First-principles data

crystal  case  theory  result
S1 Se1 W1  two-dimensional (2D) nanosheet, +2.25% uniaxial strain along a shortest lattice vector  PET-MAD-S 1.6 (machine-learned potential)  total energy per atom referenced to zero strain 5.845 meV per atom; uniaxial stress (tension positive) 2.703 N/m
CdI2-type SnSe2  +4.5% shear strain between [1-100] and [11-20]  PBE+D3(BJ)  total energy per atom referenced to zero strain 6.034 meV per atom; shear component of the stress tensor 1.677 GPa